Simulation summary

Q: What does Boltzmann equation in PET-MAD, on a structure that the potential relaxed and DFT didn't give for Cs$_{8}$Pb$_{7}$CdO$_{12}$ (R3) (temperature: 300)?
A: The share of the lattice thermal conductivity that is tunnelling between modes at 300 K by the Boltzmann equation in a learned potential is 33.67 %, the share of the heat-carrying phonons' scattering that is by four-phonon collisions at 300 K by the Boltzmann equation in a learned potential is 13.2 %, the free path beyond which half of the heat is carried at 300 K by the Boltzmann equation in a learned potential is 20.4 nm, the lattice thermal conductivity along a at 300 K by the Boltzmann equation in a learned potential is 0.60 W/(m K), the lattice thermal conductivity along b at 300 K by the Boltzmann equation in a learned potential is 0.60 W/(m K) and the lattice thermal conductivity along c at 300 K by the Boltzmann equation in a learned potential is 0.62 W/(m K).

Q: What does r2SCAN give for Na$_{2}$Hf$_{3}$S$_{6}$ (C2/m)?
A: The formation energy is -1.75 eV per atom.

Q: What does r2SCAN+rVV10 give for La(CO3)(NO3) (P-6m2)?
A: The magnetic moment is 0.00 μB per atom.

Q: What does r2SCAN+rVV10 give for a W$_{4}$SiTe$_{8}$(311) slab (F-43m)?
A: The surface energy is 0.62 J/m².